Within HISS, cadmium metastannate (space group R32) (R3 order with 75% unlike pairs) (remark: doubtful: it includes the strain energy of another functional's geometry) is found to have an energy relative to the R-3 order with 25% unlike pairs of 48.33 meV/atom.